According to r²SCAN+rVV10, Cl2 adsorbed on amorphous HfO2 with 6.7 OH per nm² (coverage 0.84 per nm², intact) (remark: one small patch, and a learned potential made the glass) has a shortest Cl-Hf bond length between adsorbate and surface of 3.31 angstrom, a shortest hydrogen bond donated by surface O-H groups, H···Cl distance of 2.52 angstrom and a largest change in Cl-Cl bond length on adsorption of 0.117 angstrom.